| Compound | Symmetry | Case | Theory | Computed energy band gap [eV] | measured |
|---|---|---|---|---|---|
| RbClF2 | R-3m | on the lattice of KClF2 | rSCAN | 3.84 | - |
| orthorhombic B3N2P | Imm2 | - | r2SCAN | 1.03 | - |
| rhombohedral Bi2ScNaO6 | R3 | - | HSE06 | 1.88 | - |
| wurtz-stannite CdCu2SiS4 | - | [010] axis strained uniaxially by +0.75% | M05-2X | 5.05 | unstrained CdCu2SiS4 (wurtz-stannite, Pmn21): band gap = 2.45 eV (300 K, indirect) |
| monoclinic TiCrNaS4 | Cm | under 2.5 GPa | LAK | 0.70 | - |
| Mg2Y3Lu | P4/mmm | - | rMS-RPBEl | 0.00 | - |
| cubic Co3Si | Pm-3m | (111) biaxial strain, ε = +1.5% | HISS | 0.00 | unstrained Co3Si (phase not stated): band gap = 0 eV (metallic, no gap) |
| stannite-type CdCu2SiTe4 | - | - | GW (G0W0 from HSE06) | 1.24 | - |
| monoclinic ZrMg2O4 | C2/m | - | r2SCANh | 5.33 | - |
| rhombohedral NiSrGe2 | R-3m | - | HISS+SOC | 0.00 | - |
| C40 chromium disilicide | - | [11-20] axis strained uniaxially by +1.5% | MVS | 0.26 | unstrained CrSi2 (C40, P6222): band gap = 0.35 eV (thermal gap, resistivity and Hall effect) |
| monoclinic HgAu2GeS2Te2 | C2 | - | r2SCAN | 1.22 | - |
| chalcopyrite BeSiN2 | I-42d | -1% biaxial strain in the (110) plane | HSE06 | 4.81 | - |
| trigonal Mo2WS5Te | P3m1 | - | PBEsol+DMFT | 0.00 | - |
| TiRuTe | F-43m | - | QSGW | 1.41 | - |
| rhombohedral YInSc6N8 | R3m | - | HSE06 | 1.20 | - |
| Ca2Cu4Se3S | Cm | - | HSE06 | 1.92 | - |
| wurtz-stannite CdCu2SiSe4 | - | [100] axis strained uniaxially by +2% | LDA+U | 0.59 | - |
| Li2CdSnS4 | I-42m | - | HSE06 | 2.98 | Li2CdSnS4 (Pmn21): optical gap = 3.26 eV (diffuse-reflectance spectroscopy) |
| Cu2B2S3Se | C2 | -1% biaxial strain in the (001) plane | DD-RSH-CAM | 2.88 | - |
| tetragonal vanadium mononitride | I4/mmm | in the unit cell of FeN | HSE06 | 0.00 | unstrained VN (NaCl type, Fm-3m): band gap = 0 eV (a metal, no gap) |
| trigonal MgRbAsCl6 | P312 | - | HSE06 | 4.54 | - |
| rhombohedral GaCdPdBa | R3m | [0001] axis strained uniaxially by +2% | PBEsol | 0.00 | - |
| orthorhombic Zn4SSe2Te | Pmm2 | applied [100]–[010] shear of +3.6% | MS0 | 1.48 | - |